First-principles data

When the reaction AlCl3(g) → AlCl2* + Cl* (dissociative adsorption) at the two atoms of one dimer (bare Si and bare Si) on 2×1-reconstructed Si(001) with all other surface sites terminated by Cl (slab area 2.36 nm² per cell) is calculated with transition-state theory on HSE06-D3(BJ)//r2SCAN+rVV10 with a ωB97M-V cluster correction (remark: r2SCAN+rVV10 missed its lab check on barriers), the log10(kf/s⁻¹) at 400 °C starting from the adsorbed pre-reaction complex is 11.9, the log10(kf/s⁻¹) at 600 °C starting from the adsorbed pre-reaction complex is 12.1, the log10(kf/s⁻¹) at 800 °C starting from the adsorbed pre-reaction complex is 12.2 and the log10(kf/s⁻¹) at 1000 °C starting from the adsorbed pre-reaction complex is 12.2. We ran transition-state theory on rev-vdW-DF2//r2SCAN+rVV10 on the etch step (*O)2SiF2 + HCl(g) + H2O(g) → (*O)SiClF2 + *OH + H2O(g) (HCl breaking the Si-O back bond, with H2O as the proton's relay; once the site has reacted with 1 HF) on amorphous SiO2 slab with an areal density of 4.1 OH per nm² (reactant-state bonds at one Si centre: r(Si–F) = 1.57/1.58 Å, r(Si–O) = 1.59/1.61 Å, cell area = 1.45 nm²) (remark: r2SCAN+rVV10 missed its lab check on barriers; one patch of a glass that a learned potential made; one site of one small amorphous model; the products lie above the transition state; the surface is metastable, as it has a lower form) and found that its log10 of the rate coefficient in s⁻¹ for crossing the activation barrier from the adsorbed state, 25 °C is -5.4, its log10 of the rate coefficient in s⁻¹ for crossing the activation barrier from the adsorbed state, 250 °C is 1.7 and its log10 of the rate coefficient in s⁻¹ for crossing the activation barrier from the adsorbed state, 600 °C is 5.5. When the etch step (*Si)2GeF2 → the surface without it + GeF2(g) (GeF2 leaving; once the site has reacted with 1 F2) on Si0.5Ge0.5(100) 2×1 with a single F bonded to each dimer atom (reactant-state bonds at one Ge centre: r(Ge–F) = 1.72/1.77 Å, r(Ge–Si) = 2.39/2.40 Å, cell area = 1.22 nm²) is calculated with transition-state theory on HSE06-D3(BJ)//r2SCAN+rVV10 (remark: r2SCAN+rVV10 missed its lab check on barriers; one random arrangement of the alloy; the products lie above the transition state), the log10 of the rate coefficient for barrier crossing in s⁻¹ at 25 °C is -21.5, the log10 of the rate coefficient for barrier crossing in s⁻¹ at 250 °C is -6.4 and the log10 of the rate coefficient for barrier crossing in s⁻¹ at 600 °C is 1.7.